Simulation summary

[r²SCAN] Co2B in #140: total magnetic moment per atom = 0.89 μB per atom [measured: saturation moment per atom = 0.507 μB (printed per 3d atom)]
[r²SCAN] Ca2Pt2Zn in #65: volumetric mass density = 7.94 g/cm^3, E_compound − E_competing phases = 143 meV/atom, atomization energy per atom = 4.21 eV/atom, Fermi-level density of states = 0.37 per eV per atom
[r2SCAN+U] Cd3Cr2O6 in #12: formation energy = -1.71 eV/atom
[r²SCAN] Cu2MnO4 in #4: volumetric mass density = 6.03 g/cm^3, E_compound − E_competing phases = 41 meV/atom, atomization energy per atom = 4.45 eV/atom
[GGA-PBE] SiC in #31: volumetric mass density = 3.11 g/cm^3, E_compound − E_competing phases = 52 meV/atom, atomization energy per atom = 6.36 eV/atom [measured: SiC (mixed 4H and 6H, P63mc): density = 3.21 g/cm³ (ceramic, sintered with 1.5 wt% C added, about 0.6 wt% O in powder); SiC (phase not stated): cohesive energy = 6.34 eV per atom]
[r²SCAN] NaCa2Co3O9 in P-3c1 (remark: the magnetic order is undecided): max. atomic moment = 2.13 μ_B, Js = 0.64 T, absolute value of the spin polarization at EF = 72 %
[r2SCAN+U] LiFeO2 in #127: formation energy = -1.82 eV/atom [measured: LiFeO2 (cubic, Fm-3m): formation enthalpy = -769 kJ/mol (298 K)]
[HSE] Na2CoO3 in #12: max. atomic moment = 0.98 μ_B, Js = 0.00 T, lowest energy among non-FM spin configurations, referenced to FM = -10 meV per magnetic atom
[r²SCAN] Mn2TlAsTe in #63: volumetric mass density = 6.53 g/cm^3, E_compound − E_competing phases = 21 meV/atom, atomization energy per atom = 3.16 eV/atom
[r²SCAN] KAg4Cl5 in #82: V/N = 27.3 A^3/atom
[r2SCAN+rVV10] KCaYSe3 in #11: first-stage gravimetric selenium release capacity = 39.0 %
[GGA-PBE] KLuS2 in #166: formation energy = -1.86 eV/atom
[HSE] RaF2 in P4/nmm: computed energy gap = 7.88 eV
[r²SCAN] Al5MoN4 in #156: volumetric mass density = 4.07 g/cm^3, E_compound − E_competing phases = 223 meV/atom, atomization energy per atom = 5.42 eV/atom, Fermi-level density of states = 0.13 per eV per atom
[HSE] Bi2O2S in I4/mmm: computed energy gap = 1.55 eV
[GGA-PBE] Au2ZnAl in #123: total magnetic moment per atom = 0.00 μB per atom